We ran PBEsol on Ti2CoAg (I4/mmm) and found that its density of states within about 0.2 eV of the Fermi energy is 1.153 states/eV per atom, its DOS spin polarization near EF is -3.61 % and its largest single-site spin moment (m_max) is 0.356 μ_B.
We ran SCAN on CoGeSi (P6_3/mmc) and found that its density of states within about 0.2 eV of the Fermi energy is 0.578 states/eV per atom.
We ran r2SCAN on Ti5MoRu4 (P4/mmm) and found that its density of states within about 0.2 eV of the Fermi energy is 0.493 states/eV per atom.
We ran MGGAC on Ir4Pd5 (I4/mmm) and found that its density of states within about 0.2 eV of the Fermi energy is 1.054 states/eV per atom.
When MoCr3Al2C2 (P3m1) ((10-10) in-plane biaxial strain of -0.5%) is calculated with HSEsol, the density of states within about 0.2 eV of the Fermi energy is 0.327 states/eV per atom, the E(ε) − E(0) is 0.859 meV atom⁻¹ and the half-trace of the in-plane stress tensor (compression negative) is -2.455 GPa.
When V3Mo2Cr4 (P-3m1) (P = 15 GPa) is calculated with BEEF-vdW, the density of states within about 0.2 eV of the Fermi energy is 0.570 states/eV per atom.
When TiFe4Ir (F-43m) (+1.2% [001] uniaxial strain) is calculated with r2SCAN (remark: doubtful), the density of states within about 0.2 eV of the Fermi energy is 0.854 states/eV per atom, the DOS spin polarization near EF is -58.35 %, the largest single-site spin moment (m_max) is 2.722 μ_B, the element-resolved orbital moment for the most magnetic element is 0.083 μ_B, the E(ε) − E(0) is 1.090 meV atom⁻¹ and the uniaxial normal stress (compression negative) is 2.251 GPa.
We ran rev-vdW-DF2 on ZrTaGa4 (P6/mmm) and found that its density of states within about 0.2 eV of the Fermi energy is 0.805 states/eV per atom.
When VCrB2 (Amm2) ((001) in-plane biaxial strain of +1.5%) is calculated with PBEsol, the density of states within about 0.2 eV of the Fermi energy is 0.579 states/eV per atom, the ⟨vF⟩ is 3.413 10⁵ m/s, the E(ε) − E(0) is 7.743 meV atom⁻¹ and the half-trace of the in-plane stress tensor (compression negative) is 9.551 GPa.
When TiCu5 (F-43m) (+1.5% axial strain along [110] at fixed cross-section) is calculated with LDA, the density of states within about 0.2 eV of the Fermi energy is 0.710 states/eV per atom.
We ran PBEsol on TiNbPd8 (P4/m) and found that its density of states within about 0.2 eV of the Fermi energy is 0.908 states/eV per atom.
We ran HSE06 on MoP2 (Cmc21) (+1.6% biaxial strain in the (001) plane) and found that its density of states within about 0.2 eV of the Fermi energy is 0.129 states/eV per atom, its E(ε) − E(0) is 9.564 meV atom⁻¹ and its half-trace of the in-plane stress tensor (compression negative) is 6.451 GPa.
We ran r2SCAN on Mo2Cr2C3 (C2/m) (+0.75% [010] uniaxial strain) and found that its density of states within about 0.2 eV of the Fermi energy is 0.663 states/eV per atom, its E(ε) − E(0) is 0.667 meV atom⁻¹ and its uniaxial normal stress (compression negative) is 2.426 GPa.
When Sr2Zn4Ga3Sn (P-4m2) (+2.4% (110) biaxial strain, out-of-plane dimension fixed) is calculated with r2SCAN, the density of states within about 0.2 eV of the Fermi energy is 0.352 states/eV per atom, the E(ε) − E(0) is 9.118 meV atom⁻¹ and the half-trace of the in-plane stress tensor (compression negative) is 2.896 GPa.
When Co3Rh5 (P4/mmm) is calculated with r²SCAN+rVV10, the density of states within about 0.2 eV of the Fermi energy is 1.150 states/eV per atom, the DOS spin polarization near EF is -7.33 % and the largest single-site spin moment (m_max) is 2.132 μ_B.
We ran WC on Sc5SiTe4 (I4/m) ((001) in-plane biaxial strain of +4.5%) and found that its density of states within about 0.2 eV of the Fermi energy is 0.642 states/eV per atom.
When Sr2ZrTaO6 (Fm-3m) (-1.5% axial strain along [110] at fixed cross-section) is calculated with OFR2, the density of states within about 0.2 eV of the Fermi energy is 0.193 states/eV per atom.
We ran LDA on Ni2Ag2Sn3 (Amm2) and found that its density of states within about 0.2 eV of the Fermi energy is 0.502 states/eV per atom.
We ran MGGAC on UCo4Ga (F-43m) and found that its density of states within about 0.2 eV of the Fermi energy is 0.926 states/eV per atom.
When Sr2Pt4Ga3Al (P-4m2) (+2% [001] uniaxial strain) is calculated with LAK, the density of states within about 0.2 eV of the Fermi energy is 0.437 states/eV per atom.
When Sc4Rh3Cu (P4/mmm) is calculated with PBEsol, the density of states within about 0.2 eV of the Fermi energy is 0.483 states/eV per atom.
We ran LDA on CrFe2Ru (P4mm) (remark: not the ground state) and found that its density of states within about 0.2 eV of the Fermi energy is 1.255 states/eV per atom, its ⟨vF⟩ is 2.235 10⁵ m/s, its DOS spin polarization near EF is -0.66 % and its largest single-site spin moment (m_max) is 2.349 μ_B.
We ran PBEsol on Co5Al4Pb (P4/mmm) and found that its density of states within about 0.2 eV of the Fermi energy is 0.567 states/eV per atom, its DOS spin polarization near EF is 6.32 % and its largest single-site spin moment (m_max) is 0.196 μ_B.
When ScIrRu2 (P4/mmm) is calculated with HSE06, the density of states within about 0.2 eV of the Fermi energy is 0.747 states/eV per atom and the ⟨vF⟩ is 5.517 10⁵ m/s.
When Sr6In2O (Fm-3m) (+0.5% [111] uniaxial strain) is calculated with PBEsol, the density of states within about 0.2 eV of the Fermi energy is 1.211 states/eV per atom, the E(ε) − E(0) is 0.131 meV atom⁻¹ and the uniaxial normal stress (compression negative) is 0.262 GPa.
When CuSn3 (Pm-3m) is calculated with PBEsol (remark: doubtful), the density of states within about 0.2 eV of the Fermi energy is 0.331 states/eV per atom and the ⟨vF⟩ is 9.699 10⁵ m/s.
When Mg2HfZrCo2Ga2 (P-4m2) (keeping the Mg2HfZrRh2Ga2 lattice) is calculated with revTPSS, the density of states within about 0.2 eV of the Fermi energy is 0.529 states/eV per atom, the DOS spin polarization near EF is -24.56 % and the largest single-site spin moment (m_max) is 1.345 μ_B.
We ran PBEsol on NiCu6Zn (P4/mmm) ((001) in-plane biaxial strain of -0.75%) and found that its density of states within about 0.2 eV of the Fermi energy is 0.362 states/eV per atom, its E(ε) − E(0) is 0.641 meV atom⁻¹ and its half-trace of the in-plane stress tensor (compression negative) is -1.183 GPa.
We ran LDA on TiPtSe4 (P2/m) (P = 1.5 GPa) and found that its density of states within about 0.2 eV of the Fermi energy is 0.359 states/eV per atom.
We ran PBEsol on TiAl3-type Pd3In (I4/mmm) and found that its density of states within about 0.2 eV of the Fermi energy is 0.440 states/eV per atom, its ⟨vF⟩ is 5.942 10⁵ m/s, its polycrystalline shear modulus in the Voigt-Reuss-Hill approximation is 53.00 GPa, its Young's modulus (Voigt–Reuss–Hill average) is 144.3 GPa, its elastic constant C11 is 225.6 GPa and its elastic constant C12 is 129.6 GPa.
We ran BEEF-vdW on Pt2Pd3Si4 (P3m1) (P = 5 GPa) and found that its density of states within about 0.2 eV of the Fermi energy is 0.363 states/eV per atom.
When Sc5In4Ge (P4/mmm) is calculated with OFR2, the density of states within about 0.2 eV of the Fermi energy is 0.996 states/eV per atom.